DFT results

According to TASK, a single oxygen vacancy near the interface between (100)-oriented orthorhombic HfO2 and the amorphous SiO2 beneath it (at a depth of 4.5 Å inside the orthorhombic HfO2, measured from interface 1, with 3 Hf nearest neighbours) (remark: one site in one model; a nearby site is lower; a lower state of another sort isn't counted; the same calculation in HSE06 missed its lab check) has a trap energy above the o-HfO2 valence band maximum, +2/+1 transition of 3.29 eV.